DFT results

AFQMC on cohesion (with the RPA's size correction) run on Cu2BeSiTe4 [I-42m, No. 121] finished: E_coh (AFQMC) = 3.36 eV/atom, proportion of the cohesion energy arising from correlation effects = 51 %
DFT-r2SCAN run on Hf3O4H4 [C2/m, No. 12] finished: formation energy per atom = -2.15 eV/atom
r2SCAN+U run on NiPtGeO5 [P2_1/c, No. 14] finished: maximum local magnetic moment = 1.65 μB, spontaneous magnetization = 0.00 T, energy gain of the FM state over the most stable alternative spin configuration = -2 meV per magnetic atom
DFT-r2SCAN run on Ni2GaAl3O8 [P4122] finished: bulk elastic modulus = 225 GPa
DFT-r2SCAN run on K2Ba3Nb2Re2O13 [Cmcm, No. 63] finished: mean atomic volume = 13.7 Å3/atom
DFT-r2SCAN run on Sc3MgSi [Cmce, No. 64] finished: formation energy per atom = -0.34 eV/atom
DFT-r2SCAN run on Al2B [P2_1/c, No. 14] finished: crystal density = 2.70 g/cm3, formation energy with respect to competing phases = 17 meV atom⁻¹, cohesive energy = 4.47 eV/atom, density of states at the Fermi level = 0.08 per eV per atom
r2SCAN+U+rVV10 run on MnFeO2(OH) [P6_3mc, No. 186] finished: maximum local magnetic moment = 4.07 μB, spontaneous magnetization = 0.00 T, energy gain of the FM state over the most stable alternative spin configuration = -181 meV per magnetic atom